First-principles data

crystal & space group & system & functional & remark & result \\
\hline
Nb$_{2}$FeBa$_{3}$O$_{9}$ & P$\bar{3}$m1, #164 & - & HSE06 hybrid DFT & - & largest local magnetic moment (spin contribution) 3.696 μ_B \\
In3Al3NP5 & P3m1 & - & HSE06 hybrid DFT & - & calculated electronic band gap 0.3 eV \\
HfS$_{2}$ & Fd$\bar{3}$m, #227 & - & DFT (PBEsol) & - & G$_{H}$ 31.51 GPa; VRH Young's modulus 76.99 GPa; c$_{11}$ 75.86 GPa; c$_{12}$ 31.23 GPa; c$_{44}$ 39.70 GPa; isotropic Poisson ratio (VRH) 0.222 \\
Cu2HgGeS2Te2 & Fmm2 & +0.8% biaxial strain in the (010) plane & PET-OMat-S (machine-learned potential) & - & ΔE vs. the undeformed cell 0.903 meV per atom; average in-plane stress (tensile positive) 0.749 GPa \\
tI16-B$_{2}$CO & - & P = 5 GPa & optB88-vdW & - & calculated electronic band gap 3.2 eV \\
MnV$_{2}$Ta & Immm, #71 & - & DFT (PBEsol) & - & volume per atom 13 Å^3/atom \\
CuNa$_{4}$RbO$_{2}$Se & P4/mmm, #123 & at the lattice parameters of KNa$_{4}$CuO$_{2}$Se & r2SCAN meta-GGA & doubtful: two programs disagree under PBEsol & signed birefringence (n$_{ε}$ − n$_{ω}$) 0.024 \\
Zn$_{3}$CaO$_{4}$ & Pm$\bar{3}$m, #221 & - & DFT-LDA & - & K$_{0}$ 177 GPa \\
Ag$_{8}$VNb & Cmmm, #65 & - & r2SCAN meta-GGA & - & volume per atom 17 Å^3/atom \\
PtZr$_{2}$ & Immm, #71 & - & HSE06 hybrid DFT & - & calculated electronic band gap 0.0 eV \\
In$_{2}$YCsI$_{4}$Br$_{2}$ & P1, #1 & uniaxially strained by -1% along [001] & HSE06 hybrid DFT & - & calculated electronic band gap 3.0 eV \\
AlBN$_{2}$ & Pmn2$_{1}$, #31 & (100) biaxial strain, ε = +1% & r2SCAN meta-GGA & - & distance from nitrogen to the furthest atom in its first coordination sphere 1.887 Å; lattice strain Δd/d$_{0}$ of the (100) planes -0.468 % \\
IrBaF$_{6}$ & R$\bar{3}$m, #166 & - & SevenNet-0 (machine-learned potential) & - & K$_{0}$ 47 GPa \\
SnZn$_{2}$SrSi & I4mm, #107 & at the lattice parameters of SrZn$_{2}$GaSi & r2SCAN meta-GGA & - & density of states within about 0.2 eV of the Fermi energy 0.214 states/eV per atom; directionally averaged bare plasma frequency 4.032 eV; ω$_{p}$ (basal plane) 4.489 eV; ω$_{p}$ ∥ c 2.907 eV; ρ$_{0λ}$ averaged over transport directions 27.53 10⁻¹⁶ Ω m²; ρλ perpendicular to the c-axis 23.14 10⁻¹⁶ Ω m² \\
La2AlTe & Cmcm & on the lattice of La2InTe & r2SCAN meta-GGA & - & density of states within about 0.2 eV of the Fermi energy 0.686 states/eV per atom \\
Zn$_{2}$AgNi$_{2}$Ca & P$\bar{3}$m1, #164 & at the lattice parameters of CaAu$_{2}$AgZn$_{2}$ & r2SCAN meta-GGA & without LO-TO splitting & highest Γ-point phonon frequency 192 cm^-1 \\